Q: What does DFT (r2SCAN) give for the (110) surface of Al7FeSi8O28 in P1?
A: The surface energy is 1.33 J m-2.

Task: estimate the DFT (r2SCAN) result for Ti8N5 in P-4m2.
Answer: meta-GGA (r2SCAN) adsorption energy for *H -0.87 eV

Task: estimate the r²SCAN+rVV10 result for ordered K0.5Li0.5Te in Pnma.
Answer: mean atomic volume 31.8 Å³/atom

Q: What does DFT (r2SCAN) give for FeMn5 in C2/m?
A: The heat of formation is 0.02 eV atom⁻¹.